{"formula": "Mo growth on Mo(110) by thermal ALD, half-cycle A: MoOF4, half-cycle B: CH3CH2OH", "case": "doses: 10 Pa for 2 s then 100 Pa for 10 s, with 5 s purges", "xc": "a mean-field microkinetic model on r²SCAN+rVV10//rev-vdW-DF2 (worse than guessing on published processes)", "remark": "this model missed its lab check; saturation is unsure, as dense layers rebuild the surface; no growth of Mo, with solid MoF3 favoured; that may be false, as this functional puts deposition too far uphill", "net Mo deposition per ALD cycle at 200 °C [atoms/nm²]": 0.00, "net Mo deposition per ALD cycle at 300 °C [atoms/nm²]": 0.00, "net Mo deposition per ALD cycle at 400 °C [atoms/nm²]": 0.00}